Computed values

Crystal	System	Theory	Remark	Segregation energy relative to the equivalent site in bulk CuAl2 (negative if bound), most stable site [eV]
(112)[1-10] symmetric tilt grain boundary in θ-CuAl2 doped with interstitial boron	1.21 solute atoms per nm²	GGA-PBEsol	not checked against measurements; may include another fault beside the boundary; a lower structure may exist; the solute's site lies off the boundary plane; the functionals disagree on the sign	-0.04